DFT results

monoclinic HfO2 (space group P21/c), N on O's site, charge +2, spin 1/2, on the O site with 3 Hf at a mean 2.08 Å, about C1 symmetry, nucleus: Hf with 7 O at 2.05 to 2.27 Å, 3.1 Å from the atom with the most spin by r2SCAN on HSE06 geometries → atomic spin population (Voronoi partitioning) 0.006 electrons
diamond cubic Si (space group Fd-3m, No. 227), Ta<sub>i</sub>, charge +2, spin 3/2, about Td symmetry, nucleus: Ta with 10 Si at 2.49 to 2.79 Å, part of the defect and with the most spin by r2SCAN on HSE06 geometries (remark: sensitive to the k-mesh) → atomic spin population (Voronoi partitioning) 0.955 electrons
β-Si<sub>3</sub>N<sub>4</sub>, (V<sub>N</sub> + Mg<sub>Si</sub>) complex, charge -2, spin 1/2, on the N site with 3 Si at a mean 1.73 Å, about Cs symmetry, nucleus: Si with 3 N at 1.78 Å, with the most spin by PBEsol on HSE06 geometries → atomic spin population (Voronoi partitioning) 0.278 electrons
4H-SiC, (V<sub>C</sub> + P<sub>Si</sub>) complex, 4H polytype, charge +2, spin 1/2, on the quasi-cubic site of C and the quasi-cubic site of Si, about C3v symmetry, nucleus: Si with 4 C at 1.87 to 1.93 Å, 3.05 Å from the atom with the most spin, mean of 3 alike by HSE06 → atomic spin population (Voronoi partitioning) 0.019 electrons, s-projected spin magnetization within the atom's PAW sphere 0.003 electrons, integrated p spin density inside the atomic PAW sphere 0.010 electrons, N<sub>d</sub>↑ − N<sub>d</sub>↓ in the atom's PAW sphere 0.002 electrons
α-quartz SiO<sub>2</sub>, (F<sub>i</sub> + Sn<sub>Si</sub>) complex, charge 0, spin 1/2, about C1 symmetry, nucleus: Si with 4 O at 1.59 to 1.68 Å, 1.68 Å from the atom with the most spin by DD-PBE0 on HSE06 geometries (remark: HSE06, which gave the structure, may spread the hole too far) → atomic spin population (Voronoi partitioning) -0.003 electrons